r²SCAN gives an O atom (bonded to 1 In, 1 Ga and 1 Zn; to 1 In, 1 Ga and 2 Zn without the defect; 2.65 Å from the defect) at interstitial H (charge -1; as H on metal; nearest metals Zn at 1.7 Å, Zn at 1.7 Å, Zn at 2.9 Å, Ga at 3.0 Å and Zn at 3.3 Å) in amorphous 1:3:6 indium-gallium-zinc oxide (remark: such values missed their lab check; a learned potential made the glass; usually not the lowest form at this charge; includes a lasting rearrangement of the glass) a quadrupole coupling C_Q of ¹⁷O of 4.51 MHz and a field-gradient asymmetry η of 0.51. LAK on r²SCAN geometries predicts that an O atom (bonded to 2 In, 1 Ga and 1 Zn; 2.72 Å from the defect) at an O vacancy holding two H (charge 0; as two H on metals; the missing O was bonded to 3 In and 1 Zn; nearest metals Zn at 2.1 Å, In at 2.2 Å, In at 2.3 Å, In at 2.5 Å and Zn at 3.1 Å) in amorphous 4:2:3 indium-gallium-zinc oxide (remark: such values missed their lab check; a learned potential made the glass) has a quadrupole coupling C_Q of ¹⁷O of -1.98 MHz. LAK on r²SCAN geometries gives an O atom (bonded to 2 In and 1 Ga; 3.59 Å from the defect) at interstitial H (charge +1; as a hydroxyl; nearest metals Zn at 2.3 Å, Ga at 2.4 Å, Zn at 2.7 Å, In at 2.8 Å and Ga at 2.9 Å) in amorphous 3:1:2 indium-gallium-zinc oxide (remark: such values missed their lab check; a learned potential made the glass) a quadrupole coupling C_Q of ¹⁷O of -3.04 MHz. LAK on r²SCAN geometries predicts that an O atom (bonded to 4 In; 3.46 Å from the defect) at interstitial H (charge +1; as a hydroxyl; nearest metals Zn at 2.4 Å, In at 2.6 Å, Ga at 2.6 Å, In at 2.8 Å and In at 3.1 Å) in amorphous In-Ga-Zn oxide (In:Ga:Zn = 5:1:3) (remark: such values missed their lab check; a learned potential made the glass) has a quadrupole coupling C_Q of ¹⁷O of 2.34 MHz.